compound; space group; theory; result
rhombohedral Zn₂GaBiO₆; R3; r²SCAN; "density 7.610 g/cm³; mean distance to the nearest neighbour 1.988 Å; lattice constant a 5.242 Å; lattice constant c 13.90 Å; mean distance from the Zn site to its 6 nearest neighbours 2.141 Å"
orthorhombic MgSeO₄; Pmn2₁; r²SCAN; "density 3.953 g/cm³; mean distance to the nearest neighbour 1.715 Å; lattice constant a 5.969 Å; lattice constant b 4.924 Å; lattice constant c 4.781 Å; shortest distance from Mg to another atom 2.056 Å"